Computed values

Q: What does SCAN give for Ti4SnC2Se (P-6m2) (at 10 GPa)?
A: The electronic DOS in a window of about ±0.2 eV centered on the Fermi energy is 0.397 states/eV per atom.